First-principles data

- Al2YInN4 in P-42m, no. 111: PET-OMat-S (machine-learned potential) (remark: without LO-TO splitting) highest-frequency Γ mode without LO–TO splitting 648 cm-1
- fluorite-type strontium fluoride, at 4 GPa: DFT-PBE (remark: without LO-TO splitting) highest-frequency Γ mode without LO–TO splitting 295 cm-1; vs expt.: SrF2 (fluorite, Fm-3m) at ambient pressure: highest zone-centre phonon 383 cm⁻¹ (300 K)
- CsCl-type thallium(I) bromide: DFT-PBEsol (remark: without LO-TO splitting) highest-frequency Γ mode without LO–TO splitting 40 cm-1; vs expt.: zone-centre TO phonon 43 cm⁻¹ (table mostly at 300 K)
- Ga3In2P5 in R3m, no. 160: SevenNet-l3i5 (machine-learned potential) (remark: without LO-TO splitting) highest-frequency Γ mode without LO–TO splitting 344 cm-1
- HgCdS2 in R3m, no. 160, +1% uniaxial strain along [11-20], other dimensions held: PET-MAD-S 1.6 (machine-learned potential) (remark: without LO-TO splitting) highest-frequency Γ mode without LO–TO splitting 284 cm-1
- GaCo2CuO4 in C2/m, no. 12: PET-MAD-S 1.6 (machine-learned potential) (remark: without LO-TO splitting) highest-frequency Γ mode without LO–TO splitting 664 cm-1
- Sc2Ca2CAs2 in P-6m2, no. 187, +3.6% uniaxial strain along [0001]: DFT (r2SCAN) (remark: without LO-TO splitting) highest-frequency Γ mode without LO–TO splitting 396 cm-1
- TiO2 in Fm-3m, on the lattice of ZrO2: PET-MAD-S 1.6 (machine-learned potential) (remark: without LO-TO splitting) highest-frequency Γ mode without LO–TO splitting 452 cm-1; vs expt.: unstrained TiO2 (rutile, P42/mnm): highest zone-centre phonon 826 cm⁻¹ (single crystal, B2g mode)